First-principles data

DFT (PBE) gives Sc6ZnAlO2 (space group Fm-3m) a net magnetic moment of 0.00 μB/atom. r2SCAN meta-GGA gives cubic intermetallic YHfFe4 (space group F-43m) a largest atomic moment of 2.53 μB, a magnetisation of 0.88 T, a size of the spin polarisation at Fermi level of 0.0 % and a lead of parallel spins over the best other order of 126 meV per magnetic atom. the learned potential PET-OMATPES, at its own relaxed structure and not DFT's gives orthorhombic lanthanum chromium selenide (LaCrSe3) (space group Pnma) a volume in a learned potential, at its own relaxed structure of 23.65 Å³ per atom, a formation energy in a learned potential, at its own relaxed structures of -1.618 eV per atom and an energy above rivals in a learned potential, at its own relaxed structures of 42 meV per atom. r2SCAN+rVV10 gives rhombohedral Ti3C2O2 (space group R-3m) a bulk modulus of 113 GPa. r2SCAN meta-GGA gives hexagonal titanium nitride (Ti9N) (space group P63/mcm) a net magnetic moment of 0.00 μB/atom. DFT (PBE) gives KIrO3 (space group Cmcm) a net magnetic moment of 0.00 μB/atom. r2SCAN meta-GGA predicts that orthorhombic barium calcium zirconium oxide (BaCaZr2O6) (space group Pmc21) has a shear modulus of 85.7 GPa and a Young's modulus of 217 GPa. r2SCAN+rVV10 gives tetragonal SrYCuCoO5 (space group P4mm) a largest atomic moment of 2.55 μB, a magnetisation of 0.00 T and a lead of parallel spins over the best other order of -194 meV per magnetic atom.